Simulation summary

Calculations on GaN(0001) with three F for every four top Ga atoms and adsorbed CH$_{4}$ (molecularly adsorbed at 0.95 per nm²) with r²SCAN+rVV10 (remark: the slab has an unscreened polarization field; a bond of the surface opens) yield a substrate deformation energy E$_{def}$,sub of 0.53 eV, a deformation energy of the adsorbate of 0.16 eV, an interaction energy (E$_{int}$) of the distorted fragments, adsorbate and surface of -0.99 eV, a change in nonlocal dispersion energy on adsorption of -0.16 eV, a ZPE change on adsorption of 0.06 eV and a highest-frequency harmonic mode of the adsorbate of 3196 cm-1.